Calculated properties

| formula | symmetry | system | functional | remark | result |
|---|---|---|---|---|---|
| W segregant at the N-terminated Cu(111)/WC-type TaN(0001) coincidence interface | - | one solute atom per 0.66 nm², with TaN strained -0.6% and -0.6% to fit a 4:3 surface-cell match at 30° rotation | PBEsol | not checked against measurements; an idealized interface, with no sites tried inside the TaN; the two sides sheared, so it depends on the coverage | lowest segregation energy, referenced to a substitutional site in bulk Cu (negative values favour segregation) -2.31 eV |
| a-SiO2 (4.1 OH/nm²) | - | band of the Si-O stretch of OH bonded to Si (mixed with the bend of OH bonded to Si; the higher in wavenumber of 2 such; one mode per cell) at the reacting site before the step O-H* + O-Ru(C5H5)* → (O)2Ru* + CpH (earlier: RuCp2 binds at O-H and loses Cp as CpH), slab model with a cell area of 1.5 nm² | rev-vdW-DF2 | one small patch, and a learned potential made the glass | average bond length for the stretching mode 1.606 angstrom |
| baddeleyite-type HfO2 | - | Sr-Zr pair (Sr_Hf–Zr_Hf), charge -1, spin 1/2, about C1 symmetry, nucleus: Zr with 7 O at 1.94 to 2.29 Å, part of the defect, 3.84 Å from the atom with the most spin | PBEsol on HSE06 geometries | the isotropic part is numerically unsure by about 3 MHz; the isotropic part lacks core polarization | isotropic component of the ⁹¹Zr hyperfine tensor 0.15 MHz |
| a-InGaZnO (In:Ga:Zn = 2:1:1) | - | O atom (bonded to 3 In and 1 Zn; 3.10 Å from the defect) at an O vacancy with one H 2.2 Å away (charge -1; as H on metal; the missing O was bonded to 1 In and 2 Ga; the metals nearest to the vacant site are Ga at 1.0 Å, Ga at 1.8 Å, In at 2.7 Å, In at 3.0 Å and Zn at 3.4 Å) | r²SCAN | not checked against measurements; a learned potential made the glass; metals trap two of the electrons, and in HSE06 such forms are almost never as stable as charge +1; without the cell's charged background, about 0.2 eV higher per unit of positive charge; with the core hole its sign may differ | initial-state O 1s core-level binding energy shift relative to the O average in the defect-free film -0.30 eV; initial-state ΔBE(O 1s) vs. the same atom without the defect 0.03 eV |
| gas-phase protolysis SiH3N(CH3)2 + CH3C(O)OH → SiH2(N(CH3)2)(OC(CH3)(O)) + H2 | - | - | r²SCAN-D4//ωB97X-D3(BJ) | the same calculation in ωB97M-V missed its lab check on activation energies | enthalpy of activation at 298 K (singlet pathway, from separated reactants) 53.4 kJ mol⁻¹ |
| SiH3N(CH3)2 adsorbed on Si-terminated tetragonal MoSi2(112) precovered with 19.4 Mo per nm² | - | 1.24 nm² cell | RPBE//rev-vdW-DF2 | the same calculation in rev-vdW-DF2 missed its lab check on clean surfaces; the surface itself rearranges; the layer rearranges into a lower form than its reference; an adsorbed state may be short-lived; it may split as it lands | ΔE_ads (negative for stable adsorption) -2.71 eV |
| a-InGaZnO (In:Ga:Zn = 2:3:1) | - | Ga atom (bonded to 4 O; 3.59 Å from the defect) at interstitial H (charge +1; as a hydroxyl; nearest metals Ga at 2.6 Å, In at 2.7 Å, In at 2.7 Å, Zn at 3.2 Å and Ga at 3.2 Å) | LAK on r²SCAN geometries | such values missed their lab check; a learned potential made the glass; includes a lasting rearrangement of the glass | ⁷¹Ga C_Q 11.3 MHz |
| the reaction Al(C2H5)(EtCp)* → Al(EtCp)* + C2H5* on Al/Ir-terminated IrAl(110) | - | - | harmonic transition-state theory on RPBE//rev-vdW-DF2 | an adsorbate's ring lies on the surface, and has nearly left its metal; a much lower path may exist; no saddle was found on the path | log10 k_fwd (s⁻¹) at 200 °C 5.4; log10 k_fwd (s⁻¹) at 300 °C 7.0; log10 k_fwd (s⁻¹) at 400 °C 8.2 |
| indium gallium oxide (amorphous, 1 In per 2 Ga) | - | O atom (bonded to 3 Ga; 2.31 Å from the defect) at an O vacancy holding two H (charge 0; as two H on metals; the missing O was bonded to 2 Ga; nearest metals Ga at 1.7 Å, Ga at 1.9 Å, Ga at 2.6 Å, In at 3.4 Å and In at 3.5 Å) | r²SCAN | not checked against measurements; a learned potential made the glass; includes a lasting rearrangement of the glass; with the core hole its sign may differ | initial-state O 1s core-level binding energy shift relative to the O average in the defect-free film 0.08 eV; initial-state ΔBE(O 1s) vs. the same atom without the defect 0.27 eV |
| a-InGaZnO (In:Ga:Zn = 1:2:1) | - | Zn atom (with a share of the trapped electrons; neighbours O at 1.94, 2.01 and 2.02 Å; nearest metal Ga at 2.44 Å; 1.58 Å from the defect) at an O vacancy holding one H (charge -1; as H on metal; the missing O was bonded to 2 In and 1 Ga; nearest metals Zn at 1.6 Å, Ga at 1.7 Å, In at 2.3 Å, In at 2.5 Å and In at 3.7 Å) | LAK on r²SCAN geometries | such values missed their lab check; a learned potential made the glass; metals trap two of the electrons, and in HSE06 such forms are almost never as stable as charge +1; the sign means little, as η is near 1 | ⁶⁷Zn quadrupolar coupling constant C_Q 19.0 MHz; η (EFG) 0.90 |
| GeH4 on GaN(0001) where each top Ga atom carries either OH (three in four) or H2O (one in four) | - | undissociated, 0.95 molecules/nm² | rev-vdW-DF2//r²SCAN+rVV10 | not checked against measurements; the slab has an unscreened polarization field; the surface is metastable, as it has a lower form | binding energy to the surface (negative if bound) -0.18 eV |
| bond scission in Ta(CH3)3Cl2* to give Ta(CH3)2Cl2* and CH3* on Si-terminated TaSi2(10-12) with a pre-existing I adlayer of 6.5 atoms per nm² | - | periodic surface cell of 1.53 square nanometres | rev-vdW-DF2 | this method missed its lab check on clean surfaces' barriers; the surface itself rearranges; the layer rearranges into a higher form than its reference, and a lower one may exist; the search may have missed a lower arrangement of the layer; only an estimate, as no saddle converged; it binds differently on the clean surface | transition-state destabilisation relative to the clean surface, both energies referenced to the gas (positive = less stable) 2.29 eV |
| zircon-type HfSiO4 | - | P-Ti pair (P_Si–Ti_Hf), charge -1, spin 1, about Cs symmetry, nucleus: P with 4 O at 1.51 to 1.56 Å, part of the defect, 3.17 Å from the atom with the most spin | HSE06 | - | ∫(ρ↑ − ρ↓) dV over the atom's Voronoi cell 0.003 electrons; site-projected net spin of p character (PAW sphere) 0.002 electrons |
| pristine Ir(111) | - | ordered monolayer of the carboxylic acid C13H23F3O2 (R-COOH → RCOO* + ½ H2, R = 12,12,12-trifluorododecyl) | rev-vdW-DF2 | not checked against measurements; a thicker slab probably binds a little more strongly; a small difference, which magnifies errors | ΔE per added molecule (3.14 → 3.93 molecules/nm², ΔE < 0 favorable) -1.8 eV; ΔE per added molecule (3.93 → 4.49 molecules/nm², ΔE < 0 favorable) -2.0 eV |
| 4H-SiC | - | defect pair of a S atom occupying a C lattice site and a vanadium atom occupying a Si lattice site, 4H, q = 0, Cs (nearly C_3v) | RPBE at r²SCAN's lattice | - | mean separation of the defect's sulfur atom from 3 neighbouring silicon atoms 2.178 angstrom |
| zinc-blende GaAs | F-43m | As on Ga's site next to Te on As's site, charge 0, spin 1/2, about C3v symmetry, nucleus: Ga with 4 As at 2.44 to 2.45 Å, 7.13 Å from the atom with the most spin, mean of 3 alike | HSE06 | rough, as it's sensitive to the k-mesh; the isotropic part lacks core polarization | ⁶⁹Ga principal hyperfine coupling constant (smallest in magnitude) 27.2 MHz; intermediate-magnitude principal value of the ⁶⁹Ga hyperfine tensor 27.3 MHz; largest-magnitude principal value of the ⁶⁹Ga hyperfine tensor 31.7 MHz |
| a-Al2O3 (7.2 F/nm²) | - | C atom (bonded to 2 H, C and Ga; one of 2 alike) of intact adsorbed GaEt3, surface coverage 0.90 nm⁻² | PBEsol ΔSCF on r²SCAN+rVV10 geometries | not checked against measurements; one small patch, and a learned potential made the glass; the surface is metastable, as it has a lower form; a bond of the surface opens | C 1s binding energy shift referenced to C bonded to 2 H, C and Ga in gaseous triethylgallium 0.35 eV |
| reaction Rh(C2H4)2(acac)* → Rh(CH3C(O)CHC(CH2)O)(C2H4)2* + H* on Rh(211) precovered with 7.3 CO per nm² | - | 1.78 nm² cell, acac: acetylacetonate | RPBE//rev-vdW-DF2 | the reactant is unbound in this method, so this means little | E_a from the adsorbed reactant 2.09 eV |
| wurtzite BeO | P6_3mc, #186 | Ge atom occupying a Be lattice site, net charge +2 e | HSE06 (partly with r²SCAN force constants) + T-matrix | not checked against measurements; the defect's scattering is probably a little low; a charged defect's resonance can depend on the cell's size | lowest resonant phonon-scattering frequency, sharp or broad, from the scattering phase shifts 5.3 THz |
| As DB (AsGaIn back-bonded) near Al2O3/In0.5Ga0.5As(001) with As termination | - | 1.4 Å into the In0.5Ga0.5As from interface 2, the lower As-terminated (001) face of In0.5Ga0.5As against Al2O3, total charge 0, reaction: among the atoms of As-H + HF, a step that breaks As-H, As-H and Al-F and forms As-F and H-H | r²SCAN+rVV10 | one path at one site in one model; not checked against measurements | initial-state energy relative to the isolated neutral passivated site and gas-phase HF -1.84 eV |
| the aqueous conversion of [TeO2(C2H4NO2)(OH)3]²⁻ (octahedral, singlet, ligand bound by 1 amine N) to [TeO3(C2H4NO2)(OH)]²⁻ (trigonal bipyramidal, singlet, ligand bound by 1 amine N) | - | balanced by liquid water; ligand, in any protonation state: glycinate | r²SCAN-D4/SMD//B3LYP-D4 with no outer waters | not checked against measurements | change in standard Gibbs free energy at 25 °C 7.8 kJ mol⁻¹ |
| beta-Ga2O3 | C2/m, #12 | Li-Sn pair (Li_Ga–Sn_Ga), charge 0, spin 1/2, on the Ga site with 6 O at a mean 2.00 Å and the Ga site with 6 O at a mean 2.00 Å, about C1 symmetry, nucleus: Ga with 4 O at 1.80 to 1.88 Å, 3.31 Å from the atom with the most spin | DD-PBE0 on HSE06 geometries | the isotropic part lacks core polarization | ⁶⁹Ga isotropic hyperfine coupling -5.51 MHz; ⁶⁹Ga anisotropic hyperfine parameter b (A∥ = a + 2b) 0.47 MHz |
| O on N's site near the interface of SiO2 on Si3N4 | - | 0.5 Å into the amorphous Si3N4 from interface 2, at a site bonded to 3 Si | HSE06 | one site in one model; this method missed its lab check | ε_vert(0→-1) − E_VBM(a-Si3N4) 3.81 eV; ionic relaxation energy in charge state -1 after a vertical transition from charge state 0 1.16 eV; ε_vert(-1→0) − E_VBM(a-Si3N4) 1.39 eV; ionic relaxation energy in charge state 0 after a vertical transition from charge state -1 1.26 eV; total mass-weighted displacement, 0/-1 2.8 amu^½ Å |
| Si | Fd-3m, #227 | cleavage through a sheet of interstitial Fe in the (111) plane, Fe at the cleaved surface after relaxation, Fe areal density 1.95 nm⁻², i.e. 1 per 4 in-plane primitive cells, uncharged cell, interlayer spacing 2.36 Å at the cut | r²SCAN | may depend on the slab's thickness; may be a surface state | energy to raise an electron from the highest filled state to the vacuum level at the face with Fe 4.63 eV |